At the rev-vdW-DF2 level, the reaction Cu(dmap)* → Cu* + dmap* on Al/Cu-terminated θ-CuAl2(101) (dmap: 1-dimethylamino-2-propoxide) shows a d(Cu–N) at the transition state for the bond being cleaved of 2.96 Å, a rigid-slab imaginary frequency at the first-order saddle point, given as a positive number of 12 cm^-1, a net Bader charge of the adsorbate at the transition state of -1.94 e and a ΔZPE‡ (forward) of -0.03 eV.